Calculated properties

Calculations on the Ti2Ru4PtAl3 (11-20) surface (R3m) (slab thickness = 6.4 Å) with GGA-PBEsol yield a computed bandgap energy of 0.00 eV.